amorphous InGaZnO4, In atom (bonded to 5 O; to 6 O without the defect; 1.96 Å from the defect) at an O vacancy (charge 0; the missing O was bonded to 3 In and 1 Ga; nearest metals Ga at 1.8 Å, In at 2.0 Å, In at 2.3 Å, In at 2.6 Å and Ga at 3.6 Å)
functional: LAK on r2SCAN geometries
remark: such values missed their lab check, which had only other elements; a learned potential made the glass; it may ionize in a larger cell
¹¹⁵In quadrupole coupling C_Q (eQV_zz/h): 85 MHz